C15 ZrW$_{2}$
functional: r2SCAN
rms atomic displacement of zirconium per Cartesian direction at 298 K: 0.060 Å
rms atomic displacement of tungsten per Cartesian direction at 298 K: 0.052 Å

niobium subcarbide (Nb$_{2}$C) (space group P-3m1)
functional: r2SCAN
rms atomic displacement of niobium per Cartesian direction at 298 K: 0.053 Å
rms atomic displacement of carbon per Cartesian direction at 298 K: 0.061 Å

hexagonal neodymium(III) hydroxide
functional: r2SCAN
rms atomic displacement of neodymium per Cartesian direction at 298 K: 0.079 Å
rms atomic displacement of oxygen per Cartesian direction at 298 K: 0.102 Å
rms atomic displacement of hydrogen per Cartesian direction at 298 K: 0.198 Å

ScV$_{2}$Ga$_{4}$ (space group I4/mmm)
functional: r2SCAN
rms atomic displacement of scandium per Cartesian direction at 298 K: 0.085 Å
rms atomic displacement of vanadium per Cartesian direction at 298 K: 0.064 Å
rms atomic displacement of gallium per Cartesian direction at 298 K: 0.078 Å

Nb$_{5}$Pd$_{4}$P$_{4}$ (space group I4/m)
functional: r2SCAN
rms atomic displacement of niobium per Cartesian direction at 298 K: 0.068 Å
rms atomic displacement of palladium per Cartesian direction at 298 K: 0.073 Å
rms atomic displacement of phosphorus per Cartesian direction at 298 K: 0.068 Å

lithium hexafluorophosphate (LiPF$_{6}$) (space group R-3)
functional: r2SCAN
rms atomic displacement of lithium per Cartesian direction at 298 K: 0.140 Å
rms atomic displacement of phosphorus per Cartesian direction at 298 K: 0.097 Å
rms atomic displacement of fluorine per Cartesian direction at 298 K: 0.129 Å

RbAgTe (space group P6$_{3}$/mmc)
functional: r2SCAN+rVV10
rms atomic displacement of rubidium per Cartesian direction at 298 K: 0.144 Å
rms atomic displacement of silver per Cartesian direction at 298 K: 0.141 Å
rms atomic displacement of tellurium per Cartesian direction at 298 K: 0.129 Å

FeTiSbO6 (space group P42nm)
functional: r2SCAN+U
rms atomic displacement of iron per Cartesian direction at 298 K: 0.064 Å
rms atomic displacement of titanium per Cartesian direction at 298 K: 0.062 Å
rms atomic displacement of antimony per Cartesian direction at 298 K: 0.052 Å
rms atomic displacement of oxygen per Cartesian direction at 298 K: 0.071 Å

Sr$_{2}$CrO$_{4}$Cl (space group Pbcm)
functional: r2SCAN+U
rms atomic displacement of strontium per Cartesian direction at 298 K: 0.092 Å
rms atomic displacement of chromium per Cartesian direction at 298 K: 0.076 Å
rms atomic displacement of chlorine per Cartesian direction at 298 K: 0.139 Å
rms atomic displacement of oxygen per Cartesian direction at 298 K: 0.098 Å

B2 RuGa (space group Pm-3m)
functional: r2SCAN
rms atomic displacement of ruthenium per Cartesian direction at 298 K: 0.070 Å
rms atomic displacement of gallium per Cartesian direction at 298 K: 0.069 Å

La$_{2}$Co$_{2}$AlC (space group Immm)
functional: r2SCAN
rms atomic displacement of lanthanum per Cartesian direction at 298 K: 0.096 Å
rms atomic displacement of cobalt per Cartesian direction at 298 K: 0.094 Å
rms atomic displacement of aluminum per Cartesian direction at 298 K: 0.093 Å
rms atomic displacement of carbon per Cartesian direction at 298 K: 0.096 Å

Cr5Si3 (space group I4/mcm)
functional: r2SCAN
rms atomic displacement of chromium per Cartesian direction at 298 K: 0.061 Å
rms atomic displacement of silicon per Cartesian direction at 298 K: 0.063 Å